First-principles data

[Ziman's formula (on r2SCAN's electron-phonon coupling, with PBEsol's spin-orbit correction)] hexagonal Zr6PdBi2 (P-62m, No. 189): temperature coefficient of the phonon-limited resistivity at room temperature (r2SCAN, with any spin-orbit correction) = 0.353 % per K
[HSEsol, of the electrons alone, at long wavelengths] tetragonal CuIn3Sb2Te2 (P-4m2, No. 115): double refraction = 0.002, refractive index (RI) = 3.425
[r2SCAN meta-GGA] orthorhombic SrPd3O6 (Cmmm, No. 65): D_calc = 6.89 g cm⁻³, energy relative to the most stable decomposition products = -2 meV per atom, atomization energy per atom = 4.21 eV atom⁻¹
[r2SCAN meta-GGA] orthorhombic Na2SnS3 (Cmc2_1, No. 36): modulus of rigidity (G) = 9 GPa, Young's modulus E = 25 GPa